trigonal RuCo<sub>6</sub>Ag<sub>3</sub> (space group P3m1, no. 156)
functional: GGA-PBEsol
formation energy: 0.3 eV per atom

monoclinic In<sub>4</sub>GaAlSb<sub>6</sub> (space group Cm, no. 8)
functional: GGA-PBEsol
formation energy: -0.1 eV per atom

rhombohedral MgZn<sub>5</sub>Se<sub>6</sub> (space group R3, no. 146)
functional: DFT-LDA
remark: doubtful: it includes the strain energy of another functional's geometry
formation energy: -0.7 eV per atom

orthorhombic FeGaAl (space group Pmmm, no. 47)
functional: RPA@r2SCAN
remark: doubtful: it includes the strain energy of another functional's geometry
formation energy: -0.2 eV per atom

orthorhombic Sc<sub>6</sub>Ru<sub>3</sub>Rh<sub>2</sub> (space group Immm, no. 71)
functional: TM
remark: doubtful: it includes the strain energy of another functional's geometry
formation energy: -0.6 eV per atom

Sr2ZnAsPO8 (space group R3m)
functional: r2SCAN meta-GGA
formation energy: -2.4 eV per atom

rhombohedral TiMoCN (space group R3m, no. 160)
functional: GGA-PBEsol
formation energy: -0.8 eV per atom

tetragonal Sc<sub>2</sub>MnAuC (space group P4/mmm, no. 123)
functional: SOGGA
remark: not the ground state; doubtful: it includes the strain energy of another functional's geometry
formation energy: -0.5 eV per atom